compound & case & functional & remark & specific resistance added to the clean boundary's [fΩ m²] & specific resistance [fΩ m²] & mean electron reflection probability [%] & Landauer conductance per area [×10¹⁵ S/m²] \\
\hline
Cu at the coherent twin boundary of a Σ3 (111)[1-10] symmetric tilt bicrystal of fcc Al & on Al sites, solute coverage 2.89 atoms/nm² & r²SCAN + Landauer transport & this method missed its lab check on pure metals' clean boundaries; the solute hardly binds there; the solute's site lies off the boundary plane; the functionals differ widely on the added resistance; may not be converged & -0.008 & 0.128 & 15.2 & 1.186 \\
Ru substituting for Cu at the (211) twin boundary of θ-CuAl2 & 1.36 solute atoms/nm² & LAK + Landauer transport & the same calculation in r2SCAN missed its lab check on pure metals' clean boundaries; may include another fault beside the boundary; may not be converged & 0.091 & 1.04 & 49.2 & 0.4739 \\
Cu solutes at the symmetric Σ3 (111)[1-10] tilt boundary in bcc W & at interstitial sites, 5.75 atoms nm⁻² of solute & LAK + Landauer transport & the same calculation in r2SCAN missed its lab check on pure metals' clean boundaries; may not be converged & -0.53 & 1.15 & 45.8 & 0.3999 \\
interstitial C at the (101) twin boundary in C54 TiSi2 & 2.49 solute atoms per nm², with a the shortest axis and c the longest & PBEsol + Landauer transport & the same calculation in r2SCAN missed its lab check on pure metals' clean boundaries; may not be converged & 0.468 & 1.44 & 48.0 & 0.3342 \\
Mg on the Al site at the Σ3 (111)[1-10] symmetric tilt grain boundary of CsCl-type NiAl & 1.76 solute atoms/nm² & LAK + Landauer transport & the same calculation in r2SCAN missed its lab check on pure metals' clean boundaries; may not be converged & 0.124 & 0.842 & 47.6 & 0.5654 \\
Ru at the grain boundary of a Σ3 (110) twist bicrystal of bcc Mo & on Mo sites, solute coverage 4.75 atoms/nm² & LAK + Landauer transport & the same calculation in r2SCAN missed its lab check on pure metals' clean boundaries; may not be converged & 0.012 & 0.804 & 47.2 & 0.5873 \\
Ag in fcc Rh (at the Σ5 (001) twist GB) & on Rh sites, solute coverage 1.38 atoms/nm² & PBEsol + Landauer transport & the same calculation in r2SCAN missed its lab check on pure metals' clean boundaries; may not be converged & 0.038 & 0.459 & 52.1 & 1.134 \\
phosphorus substituted for silicon at the (111) twin boundary in MnP-structured NiSi & 0.88 solute atoms/nm² & PBEsol + Landauer transport & the same calculation in r2SCAN missed its lab check on pure metals' clean boundaries; may not be converged & 0.010 & 1.48 & 47.8 & 0.3240 \\
P on the Si site at the Σ3 (112)[1-10] symmetric tilt GB in CaF₂-type CoSi2 & 0.96 solute atoms/nm² & PBEsol + Landauer transport & the same calculation in r2SCAN missed its lab check on pure metals' clean boundaries; the solute hardly binds there; the solute's site lies off the boundary plane; may not be converged & 0.030 & 1.64 & 57.2 & 0.3495 \\
C at the Σ3(112)[1-10] symmetric tilt GB in fcc Ir & at interstitial sites, 5.52 atoms nm⁻² of solute & LAK + Landauer transport & the same calculation in r2SCAN missed its lab check on pure metals' clean boundaries; the solute changed the boundary's structure; may not be converged & 0.040 & 0.643 & 55.9 & 0.8690 \\
B in fcc Cu (at the Σ5 (001) twist GB) & at interstitial sites, 3.13 atoms nm⁻² of solute & PBEsol + Landauer transport & the same calculation in r2SCAN missed its lab check on pure metals' clean boundaries; the solute changed the boundary's structure; may not be converged & 0.135 & 0.295 & 24.7 & 0.8364 \\
Sn at the (10-13)[1-210] symmetric tilt grain boundary in hcp Ru & substituting for Ru, 1.5 solute atoms per nm² & LAK + Landauer transport & the same calculation in r2SCAN missed its lab check on pure metals' clean boundaries; may not be converged & 0.121 & 0.440 & 43.8 & 0.9954 \\